We ran B3LYP-D4/C-PCM on the first transition state in the aqueous cleavage of the Zr-O bond of ZrF3-OSi(OH)3 (a cluster model of a silicate of Zr) by HCl (3 further explicit waters, etchant at 1 mol/L, its parts already together, a path on which the metal first binds the new group; at this point: Zr-Cl forms) and found that its Zr-O bond distance (bond to the leaving group) is 2.010 Å, its abs(ν_imag) is 80 1/cm, its incipient Zr–Cl bond length is 3.269 Å and its angle between the forming bond and the leaving-group bond is 76 degrees.